With r2SCAN+D4, we obtain for Se substituting for I in Rb3OI [Pm-3m, no. 221] (1 in every 8 substituted) a calculated largest eigenvalue gap in the neighborhood of the Fermi level of 1.353 eV and a calculated energy of the lowest unoccupied state relative to the highest occupied state of 0.000 eV.
With GGA-PBEsol, we obtain for a neutral O vacancy (2-fold site) in Cu3P2O8 [R3] (26-atom cell) (remark: not the ground state) a calculated largest eigenvalue gap in the neighborhood of the Fermi level of 2.147 eV and a calculated energy of the lowest unoccupied state relative to the highest occupied state of 0.000 eV.